Calculated properties

Formula	Symmetry	Method	CIELAB lightness	a* coordinate in CIELAB color space	Yellowness (b*)	CIELAB chroma C*
PtSc$_6$Se$_3$S$_2$	C2/m	r2SCAN meta-GGA	67	4	23	23
Zr$_4$AgAu$_3$	P4mm	r2SCAN meta-GGA	79	-2	-3	4
NbMoRhPt	Pmmm	r2SCAN meta-GGA	84	-2	2	3
CuAg$_4$Zn$_5$	P4/mmm	r2SCAN meta-GGA	85	5	7	8
Ba$_2$CuAuN	P4/mmm	r2SCAN+rVV10	59	10	12	15
TaVMo	P4/nmm	r2SCAN meta-GGA	81	0.00	3	3
LaPt$_4$Ga	Cmmm	r2SCAN meta-GGA	81	-1	3	3
Ca$_2$Sc$_2$Bi$_2$As	I4/mmm	r2SCAN+rVV10	69	0.00	-6	6
epsilon-tricopper antimonide	Pmmn	r2SCAN meta-GGA	84	-1	1	1
ScRu$_5$Ga$_6$	Immm	r2SCAN meta-GGA	75	0.00	2	2
filled skutterudite EuRu$_4$P$_{12}$	-	r2SCAN meta-GGA	69	2	-5	5
RhPt2Zn3	P4/mmm	r2SCAN meta-GGA	81	-3	6	7